* low-cristobalite SiO2 (101) facet terminated by single silanols at 4.9/nm², O atom (in C6H18N3O3Sn; bonded to H and O; donating an H bond to O) of the adsorbed product of the step O-Sn(NMe2)3* + O3 → O-Sn(NMe2)2(NMeCH2-OOOH)* (earlier: Sn(NMe2)4 binds at O-H and loses NMe2 as HNMe2), 0.61 nm⁻² coverage: r2SCAN ΔSCF on r2SCAN+rVV10 geometries (remark: its lab check passed, but had no case like this; the product may have lower forms) initial-state part of the O 1s shift (relative to the substrate's own line) 1.58 eV
* hydroxyl-covered (0001) face of alpha-Al2O3 bearing 15.3 bridged OH groups per square nanometre, O atom (in C2H6AlO3; bonded to 2 O) of the adsorbed product of the step O-AlMe2* + O3 → O-AlMe(CH2-OOOH)* (earlier: AlMe3 monomer binds at O-H and loses Me as CH4), 0.73 nm⁻² coverage: r2SCAN ΔSCF on r2SCAN+rVV10 geometries (remark: its lab check passed, but had no case like this; the product may have lower forms) initial-state part of the O 1s shift (relative to the substrate's own line) 4.37 eV